Q: What does PBEsol give for the (110) surface plane of MgIrAgIn in F-43m (6.8 Å thick)?
A: The work function φ is 4.4 eV.

Q: What does MS-B86bl give for a (100)-oriented film of LaAuInGa2 (~9 Å thick ({100} of the parent tetragonal lattice), outermost Ga replaced by Al)?
A: The work function φ is 3.9 eV.

Task: estimate the r2SCAN+D3(BJ) result for an ultrathin sheet of WReS3Se in Cm (3 monolayers) (remark: doubtful).
Answer: work function φ 4.1 eV

Task: estimate the PBEsol result for the (11-20) surface of Mg4Pt2GaSi in P-6m2 (10.8 Å film).
Answer: work function φ 4.3 eV

Task: estimate the PBEsol result for the (110) surface plane of TiPd4 in I4/m (4.4 Å thick).
Answer: work function φ 4.9 eV

Q: What does PBEsol give for the (11-20) surface plane of CoNiSn4 in R-3m (8.7 Å thick)?
A: The work function φ is 4.6 eV.

Task: estimate the HSE06 result for an ultrathin sheet of tantalum(IV) telluride.
Answer: work function φ 5.0 eV

Task: estimate the optB88-vdW result for a (110)-oriented film of NbWMo (t_film ≈ 8 Å, surface ∥ parent {10-10}_hex, Al replacing the outermost W).
Answer: work function φ 4.2 eV

Q: What does HSE06 give for the (110) surface plane of ScZrZn2 in Fm-3m (4.7 Å thick)?
A: The work function φ is 3.4 eV.

Task: estimate the PBEsol result for the (11-20) surface of MoRuGe in P-6m2 (4.2 Å film).
Answer: work function φ 4.6 eV

Q: What does HSEsol give for the (001) surface plane of Fe2IrRh6 in C2/m (12.9 Å thick) (remark: doubtful)?
A: The work function φ is 5.0 eV.

Task: estimate the r2SCAN result for the (110) surface of NbIr4Al5 in P4/mmm (8.4 Å film).
Answer: work function φ 4.9 eV

Q: What does HSE06 give for the (110) surface plane of Au5In in P2/m (11.4 Å thick) (remark: doubtful: the cells may differ in a second way, such as a distortion that only some of them made, so their differences needn't come from the stated change)?
A: The work function φ is 4.7 eV.

Q: What does PBEsol give for a (010)-oriented film of HfCo6Zn5 (film thickness ~12 Å, {110}-oriented with respect to the parent cubic axes)?
A: The work function φ is 4.8 eV.

Q: What does r2SCAN give for the (101) surface plane of AgCu4 in P4/mmm (10.6 Å thick)?
A: The work function φ is 4.4 eV.

Task: estimate the vdW-DF2 result for the (10-10) surface of Sc8Te in P-62m (7.2 Å film).
Answer: work function φ 3.6 eV

Q: What does HSE06 give for the (11-20) surface of Ti3VCN3 in R3m (5.9 Å film)?
A: The work function φ is 3.5 eV.

Q: What does HSE06 give for the (110) surface plane of IrCoAl2 in P4/mmm (6.2 Å thick) (remark: doubtful)?
A: The work function φ is 4.8 eV.

Q: What does r2SCAN give for a (110)-oriented film of Pt3Cu (thickness ≈ 10 Å, indexed as {100} in the underlying cubic cell, Pd substituted for the outermost Pt)?
A: The work function φ is 5.0 eV.

Task: estimate the HSE06 result for the (001) surface plane of NbAu2 in Cmcm (12.0 Å thick).
Answer: work function φ 4.9 eV

Q: What does PBEsol give for a (0001)-oriented film of Pt2Au (thickness ≈ 14 Å, indexed as {111} in the underlying cubic cell, Ni substituted for the outermost Pt)?
A: The work function φ is 5.0 eV.

Q: What does r2SCAN give for the (110) surface plane of AgCu2Zn3 in P4/mmm (4.0 Å thick)?
A: The work function φ is 4.3 eV.

Task: estimate the SG4 result for the (10-10) surface of Ca3NiIn3Ge2 in P-62m (18.9 Å film).
Answer: work function φ 3.1 eV

Q: What does v2-sregTM give for a (100)-oriented film of Sc2Se (thickness ≈ 7 Å, Lu substituted for the outermost Sc)?
A: The work function φ is 3.5 eV.

Task: estimate the vdW-DF3-opt1 result for the (10-10) surface of Ta2Mo in P-3m1 (11.9 Å film).
Answer: work function φ 4.2 eV

Q: What does TM give for the (110) surface plane of Mg2AuAg in Fm-3m (6.9 Å thick)?
A: The work function φ is 4.0 eV.

Task: estimate the WC result for the (11-20) surface plane of TiTaC in P3m1 (7.6 Å thick).
Answer: work function φ 3.4 eV

Task: estimate the HSE06 result for the (110) surface plane of Y3Au2Ge4 in C2/m (8.0 Å thick).
Answer: work function φ 3.6 eV

Task: estimate the HSE06 result for the (110) surface plane of Zr5MoRh4 in P4/mmm (9.3 Å thick).
Answer: work function φ 3.9 eV

Q: What does r2SCAN give for the (100) surface plane of YCuSb2 in P4/nmm (4.3 Å thick) (remark: doubtful)?
A: The work function φ is 4.3 eV.

Task: estimate the PBEsol result for a (100)-oriented film of W5Mo4 (thickness ≈ 9 Å, Ru substituted for the outermost W).
Answer: work function φ 4.2 eV

Task: estimate the PBEsol result for the (10-10) surface plane of Ti2TaC2N in P-3m1 (8.0 Å thick).
Answer: work function φ 4.1 eV